formula & symmetry & system & functional & remark & result \\
\hline
ScInSb2B3N3Te6 & P3 & - & rev-vdW-DF2 & - & density 5.27 g/cm^3; signed distance to the hull of all other phases (positive above) 31 meV atom⁻¹ \\
Zn$_{2}$SnP$_{2}$Te & I-4m2, #119 & - & DD-r2SCANH with spin-orbit coupling & - & excess of the smallest direct bandgap over the fundamental bandgap at the DD-r2SCANH level 0.00 eV \\
PbBi$_{2}$S$_{4}$ & R-3m, #166 & non-spin-polarized & DFT-r2SCAN & - & E$_{f}$ -0.48 eV atom⁻¹ \\
Cs₂RbGaOS₂ & P2₁/c & - & DFT-r2SCAN & - & bulk modulus 21 GPa \\
β-InGaO$_{3}$ & - & - & a thermal average over PBEsol's bands (fitted to HSE06's) & - & m*$_{cond}$ (electrons, HSE06 bands) 0.262 mₑ \\
DyPtAl & Pnma, #62 & - & DFT-r2SCAN & - & intraband plasma energy at the r2SCAN level 3.60 eV; 300 K resistivity of 8-nm-wide square nanowires calculated with the r²SCAN functional 43.3 μΩ-cm; phonon-limited resistivity at 77 K from the Ziman formula (r2SCAN) 6.34 μΩ-cm; τ$_{Drude}$ (300 K, r2SCAN) 11.2 fs; temperature coefficient of the phonon-limited resistivity at 300 K 0.355 % per K; ρ$_{max}$/ρ$_{min}$ over crystal directions in r2SCAN 2.01 \\
Ta$_{3}$Cu (211) surface & Pm-3n, #223 & - & DFT-r2SCAN & - & specific surface energy 2.35 J/m^2 \\
CuMg$_{2}$ScTe$_{4}$ & I-42m, #121 & - & DFT-r2SCAN & - & electronic contribution to the dielectric constant from r2SCAN 6.73 \\
Ga$_{2}$GeO$_{5}$ & Pbcm, #57 & - & DFT-r2SCAN & - & net magnetic moment μ 0.00 Bohr magnetons per atom \\
Bi$_{2}$GaAsTe$_{6}$ & R3, #146 & temperature: 900, bands: hse06, carriers: holes, doping: 19 & strained cells' levels (r2SCAN, without spin-orbit coupling) & - & deformation potential E$_{def}$ of the valence band 2.8 eV \\
wurtzite-derived BeCN$_{2}$ & - & - & DFT-r2SCAN & - & bulk modulus 327 GPa \\
LiNi$_{6}$O$_{7}$ & R-3, #148 & - & DFT-r2SCAN & - & density 6.34 g/cm^3; signed distance to the hull of all other phases (positive above) 19 meV atom⁻¹; cohesive energy (E$_{coh}$) 4.79 eV atom⁻¹; total density of states (TDOS) at E$_{F}$ 0.60 per eV per atom \\
Y$_{3}$Ga$_{4}$Se (0001) surface & R-3m, #166 & - & DFT-r2SCAN & - & work function 4.33 eV \\
PrAc$_{2}$RhO$_{7}$ & Cmcm, #63 & - & DFT-r2SCAN & - & density 8.13 g/cm^3; signed distance to the hull of all other phases (positive above) 53 meV atom⁻¹ \\
SrCuPt$_{2}$O$_{6}$ & Cmmm, #65 & - & r2SCAN+U & - & shear modulus 55 GPa; elastic modulus 150 GPa \\
Na$_{3}$Be$_{3}$GeAs$_{2}$ & P-62m, #189 & spin-orbit: if heavy & DFT-r2SCAN & - & line resistivity at 8 nm linewidth and 300 K (square cross-section, r2SCAN with any spin-orbit coupling correction) 65.2 μΩ-cm \\
CdSb$_{2}$ & P4$_{1}$2$_{1}$2, #92 & - & Boltzmann equation in r2SCAN+rVV10 & - & Wigner coherence term as a fraction of the total lattice thermal conductivity at 300 K (r2SCAN, Boltzmann transport) 4.00 %; κ$_{L}$ anisotropy (max/min) at 300 K from the r²SCAN phonon BTE 1.23; smallest eigenvalue of the κ$_{L}$ tensor at 300 K (r2SCAN-BTE) 2.21 W/(m K); ⟨Γ/ω⟩ (phonon BTE, r2SCAN, 300 K) 2.00 %; r2SCAN BTE lattice thermal conductivity at 300 K, averaged over x, y and z 2.55 W/(m K) \\
BeIn$_{2}$Te$_{4}$ & I-4, #82 & - & r2SCAN with the gap of HSE06, with independent particles & - & imaginary refractive index k of the film at 248 nm 1.93; film n at 248 nm 2.75 \\
AlMoO$_{4}$ & Cmmm, #65 & - & Boltzmann equation in r2SCAN+U & without scattering by spins & κ$_{lat}$ anisotropy ratio (max/min) at 300 K from BTE calculations using r2SCAN with a Hubbard U correction 1.31; lattice thermal conductivity along the least conductive direction at 300 K (BTE, r2SCAN+U) 18.26 W/(m K); κ$_{l}$,avg (300 K, phonon BTE, r2SCAN+U) 21.78 W/(m K); average κ$_{lat}$ (r2SCAN+U, 300 K, grain size 20 nm) 9.0 W/(m K) \\
ScHf & P4/nmm, #129 & - & r2SCAN+D4 & - & cell volume per atom 23.3 Å³/atom \\
CuVF6 & P-1 & - & DFT-HSE06 & - & calculated minimum direct energy gap 3.41 eV \\
IrGa$_{2}$ & Fm-3m, #225 & - & r2SCAN+rVV10 & - & shear modulus 29 GPa; elastic modulus 81 GPa \\
InSn$_{2}$Br$_{5}$ (001) surface & I4/mcm, #140 & - & r2SCAN+rVV10 & - & VBM depth below vacuum 6.12 eV \\
Mg$_{2}$HgTe$_{3}$ & I-4m2, #119 & temperature: 900, bands: hse06, carriers: holes, doping: 19 & strained cells' stresses (r2SCAN) & - & input longitudinal modulus for the AMSET calculation 56 GPa \\